G₀W₀@r2SCAN gives SrSn2Se4 in Fdd2, #43 (cell and ions relaxed in r2SCAN+rVV10) (remark: it relaxed far from the starting structure) a computed band gap E_g of 2.22 eV.